DFT results

Compound	System	Theory	Remark	Result
the aqueous equilibrium C7H5NO4 ⇌ C7H4NO4⁻ + H⁺	ligand, in any protonation state: dipicolinate	ωB97M-V/SMD//B3LYP-D4 with 12 explicit outer waters plus a DLPNO-CCSD(T) correction found without them	the method's mean absolute error on like measurements is 1.0 log units	dissociation constant (pKa, 25 °C) 1.3
methyl-terminated amorphous SiO2 with residual OH (2.8 Si-CH3 and 1.4 OH per nm²), a model of SiOCH	reaction O-H* + CoCp2 → O-Co(C5H5)* + CpH (CoCp2 = bis(cyclopentadienyl)cobalt) at a full inhibitor layer of acetic acid (bound by AcOH + OH* → C2H3O2* + H2O; 0.7 per nm²), cell footprint 1.45 nm², gas pressure set to 10 Pa	transition-state theory on optB88-vdW//r2SCAN+rVV10	not checked against measurements; from a constrained structure, not a true saddle; one patch of a glass that a learned potential made; the slab may have a lower form; the true top may be higher; with estimated vibrations	lg(r_net / s⁻¹) per site, competing pathways excluded, T = 150 °C -10.8; lg(r_net / s⁻¹) per site, competing pathways excluded, T = 250 °C -8.7; lg(r_net / s⁻¹) per site, competing pathways excluded, T = 350 °C -7.3
the aqueous cleavage of the Si-Si bond of SiH2-SiH2 in the ring SiH2(SiH2)3 (a cluster model of amorphous silicon) by HF	3 further explicit waters, etchant at 1 mol/L, associative path	PBE0-D3(BJ)/SMD//B3LYP-D4	this method missed its lab check	activation free energy at 25 °C (largest rise from the reactants or any earlier minimum) 73.3 kJ mol⁻¹; base-10 logarithm of the per-bond Eyring rate in s⁻¹ at 25 °C and an etchant concentration of 1 mol L⁻¹ 0.0
Si	pair made of a vacancy and an interstitial Li atom, total magnetic moment 2 μB for q = -1 and 1 μB for q = -2	DD-r2SCAN	the spin is unsure; such values missed their lab check	vertical excitation energy from the defect level to the CBM, initial charge state -2 0.31 eV; photon energy of vertical emission on hole capture at charge -2, if radiative 0.84 eV